First-principles data

trigonal RbKNaSb in P-3m1; DFT-PBEsol; lowest optical phonon frequency at Γ (imaginary shown as negative): 38.22 1/cm
rhombohedral Mn2Fe3Ni3 in R-3m; PET-OMat-S (machine-learned potential); lowest optical phonon frequency at Γ (imaginary shown as negative): 64.55 1/cm
cubic Au2CuSn in Fm-3m, at 4 GPa; PET-OMat-S (machine-learned potential); lowest optical phonon frequency at Γ (imaginary shown as negative): 80.51 1/cm
tetragonal FeCo3Ni3 in I4mm; PET-OMat-S (machine-learned potential); lowest optical phonon frequency at Γ (imaginary shown as negative): 90.89 1/cm
rhombohedral CdGeN2 in R-3m; optPBE-vdW; lowest optical phonon frequency at Γ (imaginary shown as negative): 76.22 1/cm
tetragonal Sn2NbPbO6 in P4mm; MACE-MPA-0 (machine-learned potential); lowest optical phonon frequency at Γ (imaginary shown as negative): -128.9 1/cm
tetragonal Y5NiTe4 in I4/m; DFT-r2SCAN; lowest optical phonon frequency at Γ (imaginary shown as negative): -52.27 1/cm
MgCuP in P4/nmm; HSE12; lowest optical phonon frequency at Γ (imaginary shown as negative): 120.8 1/cm
CsLiIrCl6 in P312; MACE-MPA-0 (machine-learned potential); lowest optical phonon frequency at Γ (imaginary shown as negative): 36.37 1/cm
Cd4Mg4Se7Te in Pmm2; PET-OMat-S (machine-learned potential); lowest optical phonon frequency at Γ (imaginary shown as negative): 35.57 1/cm
cubic ZrPtPb in F-43m; DFT (LDA); lowest optical phonon frequency at Γ (imaginary shown as negative): 146.2 1/cm
orthorhombic Ta5Pb in Cmmm; HSEsol; lowest optical phonon frequency at Γ (imaginary shown as negative): 67.58 1/cm
rhombohedral Pb4ZnSe3Te2 in R-3m; GFN1-xTB (tight binding); lowest optical phonon frequency at Γ (imaginary shown as negative): -27.21 1/cm
tetragonal CS2 in P4_2/mnm, +1.5% biaxial strain in the (001) plane; r²SCAN+D3(BJ); lowest optical phonon frequency at Γ (imaginary shown as negative): 53.94 1/cm
tetragonal LuCrRh6 in P4/mmm; DFT-PBEsol; lowest optical phonon frequency at Γ (imaginary shown as negative): 87.41 1/cm
orthorhombic HgO, +1.5% uniaxial strain along [100], other dimensions held; PBEsol+D3(BJ) (remark: doubtful: it relaxed to a cell whose proportions differ from the given one's by over 8%); lowest optical phonon frequency at Γ (imaginary shown as negative): 43.86 1/cm
orthorhombic ordered GeS0.6Se0.4 in Immm; PET-MAD-S 1.6 (machine-learned potential); lowest optical phonon frequency at Γ (imaginary shown as negative): -148.4 1/cm
hexagonal ZrNi2In3 in P6/mmm; PET-OMat-S (machine-learned potential); lowest optical phonon frequency at Γ (imaginary shown as negative): -63.66 1/cm
orthorhombic WMoIrCu in Pmm2; PET-OMat-S (machine-learned potential); lowest optical phonon frequency at Γ (imaginary shown as negative): 91.82 1/cm
PtPd15 in P-6m2; DFT-PBEsol; lowest optical phonon frequency at Γ (imaginary shown as negative): 46.02 1/cm
cubic Nb7Ge in Pm-3; PET-OMat-S (machine-learned potential); lowest optical phonon frequency at Γ (imaginary shown as negative): 106.0 1/cm
tetragonal TaMn2Ga in P4/mmm; DFT (LDA); lowest optical phonon frequency at Γ (imaginary shown as negative): 148.7 1/cm
tetragonal Pb2GeSiP4 in I-4; PET-OMat-S (machine-learned potential); lowest optical phonon frequency at Γ (imaginary shown as negative): 39.61 1/cm
orthorhombic Mn3Ga4 in Immm; SevenNet-l3i5 (machine-learned potential); lowest optical phonon frequency at Γ (imaginary shown as negative): -80.05 1/cm